DFT results

DD-r²SCANH with spin-orbit coupling run on W2Sb2O11 (space group R32) finished: excess of the least direct gap over the band gap by DD-r2SCANH = 0.03 eV
DFT (r2SCAN) run on Ta4Ir4Sr7KO24 (space group P-4) (remark: the magnetic order is undecided) finished: net magnetic moment = 0.02 μB per atom
DFT (r2SCAN) run on CoNi3Pt2 (space group P2/m) finished: formation energy = -0.08 eV per atom
DFT (r2SCAN) run on Cr2P (100) (space group P21/m) finished: surface energy = 1.20 J/m²